Q: What does HSE06 on r2SCAN geometries give for an O atom (bonded to 1 In, 1 Ga and 1 Zn; 2.69 Å from the defect) at interstitial H (charge -1; as a hydroxyl; nearest metals Ga at 2.4 Å, In at 2.5 Å, In at 2.6 Å, In at 2.8 Å and Ga at 3.0 Å) in amorphous InGaZnO4 of low density (4.75 g/cm³) (remark: such values missed their lab check; a learned potential made the glass; it may ionize in a larger cell; metals trap two of the electrons, and in HSE06 such forms are almost never as stable as charge +1; the sign means little, as η is near 1)?
A: The ¹⁷O quadrupolar coupling constant C_Q is -5.42 MHz.